Compound	Symmetry	System	expt.	Theory	Remark	Result
Ru₂CuAl₃ intermetallic	P3m1	-	-	PET-MAD-S 1.6 (machine-learned potential)	-	bulk modulus 157 GPa
Y₄PSb₃	Cmmm	in the unit cell of Sc₄PSb₃	-	r2SCAN	-	mean distance to the nearest neighbour 2.827 Å; mean distance from the Y site to its 6 nearest neighbours 2.877 Å
InNbO₄ (indium niobium oxide)	Cmmm	-	-	QSGW	-	calculated smallest direct gap 4.644 eV
ZrSnGe₂O₈	Imm2	-	-	r2SCAN	-	formation energy -2.21 eV/atom
LaInS₂ (lanthanum indium sulfide)	R-3m	-	-	PBEsol	-	formation energy -1.42 eV/atom
Fr₂CuAgO₄ (francium copper silver oxide)	Amm2	-	-	PBEsol+U	doubtful	mean electronic relative permittivity 4.217; long-wavelength refractive index (mean over directions) 2.054
RbNbSe₃ (rubidium niobium selenide)	Cmc2₁	(001) biaxial strain, ε = +1%	-	WC	-	calculated band gap 0.00 eV
La₄Y₂SnSiC₂	I4/mmm	-	-	LAK	-	density of states within about 0.4 eV of the Fermi level 0.501 states/eV per atom
KAlS₂ (potassium aluminum sulfide)	I-4m2	-	-	PBEsol	-	volume 22.1 Å³/atom
Cs₂RbAsF₆	Fm-3m	under uniaxial strain of +1.6% in the [110] direction, other dimensions fixed	-	HSE06	-	calculated smallest direct gap 5.814 eV; energy relative to the unstrained cell 0.752 meV/atom; uniaxial stress, positive in tension 0.674 GPa
CdSbBr	P2₁/m	in the unit cell of CdSbI	-	optB88-vdW	doubtful: differences from other cells or methods may come from unequal k-meshes, smearings or other settings	lowest optical phonon at the zone centre (negative if imaginary) 17.96 cm⁻¹
MgHg₂Zn₃Te₆ (magnesium mercury zinc telluride)	P3m1	-3.6% [0001] uniaxial strain	-	vdW-DF3-opt1	-	volume 30.9 Å³/atom
CaMg3Se4	Cm	-	-	HSE06	-	calculated band gap 3.50 eV
Mg3Ru	P63/mmc	-	-	HSE03	-	volume 17.3 Å³/atom
Ta₆Cd₃Ag intermetallic	Amm2	-	-	PET-OMAD-S (machine-learned potential)	-	shear modulus (Hill average) 55.01 GPa; Young's modulus (Hill average) 145.4 GPa; Poisson's ratio (Hill average) 0.322; longitudinal speed of sound in a polycrystal 3.869 km/s; transverse speed of sound in a polycrystal 1.983 km/s; elastic Debye temperature 251.6 K
Mg₂Sn₂Se₃Te	Cm	(100) biaxial strain, ε = -3%	-	r2SCAN	-	lowest optical phonon at the zone centre (negative if imaginary) 12.71 cm⁻¹
K₂Li₄BiAs (potassium lithium bismuth arsenide)	Pmm2	-	-	PET-OMat-S (machine-learned potential)	-	transverse speed of sound in a polycrystal 1.980 km/s; elastic Debye temperature 218.1 K
WPt₅ intermetallic	P-62m	under 1.5 GPa pressure	-	OFR2	-	density of states within about 0.2 eV of the Fermi level 1.071 states/eV per atom
NbZn₂Al intermetallic	P4/mmm	-	-	HSE06	-	formation energy -0.33 eV/atom
CsRbLi₄BiSb	Pmm2	-	-	PBEsol	-	electron effective mass 0.17 m_e
Cd3Zn2STe4	Cm	-	-	HISS	-	electron effective mass 0.13 m_e
Mo₃AlNi₂ intermetallic	P3m1	-	-	r2SCAN+rVV10	-	formation energy 0.16 eV/atom
In₄SbAsBi₂	I-4	-	-	HSE06	-	formation energy -0.17 eV/atom
beta-Al₂TiO₅	Cmcm	-	refractive index 2.06 (at 589 nm, greatest principal value)	HSE06+BSE	-	binding energy of the lowest direct exciton 1.093 eV; energy of the lowest bright exciton 3.959 eV; refractive index at 589 nm with excitons 2.050